Hf(CH3OH)(MeCp)2(NH2) adsorbed on Hf/N-terminated HfN(100) by rev-vdW-DF2 (remark: some starts fell apart, so it may be short-lived) → r_max(C–C), adsorbate-internal bonds 1.50 Å, largest Hf-C bond length inside the adsorbate 2.68 Å, Hf–O bond length in the adsorbate 2.42 Å, C–O bond length in the adsorbate 1.46 Å, Hf–N bond length in the adsorbate 2.22 Å